Calculated properties

PBEsol gives GeTiO4 in F-43m a lowest zone-centre optic mode frequency (negative when imaginary) of -55.28 1/cm, a mean clamped-ion dielectric constant of 2.643, an orientationally averaged refractive index in the long-wavelength limit of 1.626 and a Δn (ne − no) of 0.000.

GFN1-xTB (tight binding) predicts that CSi3 in P3m1 has a lowest zone-centre optic mode frequency (negative when imaginary) of 126.3 1/cm.